Calculated properties

With HSE06, we obtain for Y2CoNiB2N2 (P-4m2) a D(E) averaged from about 0.2 eV below to about 0.2 eV above E_F of 0.310 states/eV per atom.

Calculations on LaCd2SnGe (I4mm) (fixed LaAg2SnGe cell) with r2SCAN yield a D(E) averaged from about 0.2 eV below to about 0.2 eV above E_F of 0.399 states/eV per atom, a Drude ħω_p (rms average over x, y and z) of 5.116 eV, a ħω_p,ab of 3.991 eV, a Drude ħω_p (c-axis component) of 6.831 eV, a (ρλ)_avg over directions of 14.89 10⁻¹⁶ Ω m² and an ab-plane ρ × λ of 23.75 10⁻¹⁶ Ω m².

Calculations on Zr3S4Te2 (P-3m1) (at 3 GPa) with v2-sregTM yield a D(E) averaged from about 0.2 eV below to about 0.2 eV above E_F of 0.245 states/eV per atom.

With HSE06, we obtain for Ca2Cu2In (Immm) a D(E) averaged from about 0.2 eV below to about 0.2 eV above E_F of 0.318 states/eV per atom.

With HSE06, we obtain for AuAs (I4/mmm) a D(E) averaged from about 0.2 eV below to about 0.2 eV above E_F of 0.282 states/eV per atom and a mean magnitude of the group velocity on the Fermi surface of 12.51 10⁵ m/s.

With PBEsol, we obtain for ordered Zn0.5Hg0.5BiAs (Pm) a D(E) averaged from about 0.2 eV below to about 0.2 eV above E_F of 0.399 states/eV per atom.

With r2SCAN, we obtain for TiIr (Cmmm) (-0.75% biaxial strain in the (001) plane) a D(E) averaged from about 0.2 eV below to about 0.2 eV above E_F of 0.652 states/eV per atom, a mean magnitude of the group velocity on the Fermi surface of 3.773 10⁵ m/s, a strain energy of 2.614 meV per atom and a ⟨σ_∥⟩ (tension positive) of -3.744 GPa.

Calculations on Hf5Pd3 (P4/mmm) with SCAN yield a D(E) averaged from about 0.2 eV below to about 0.2 eV above E_F of 0.684 states/eV per atom.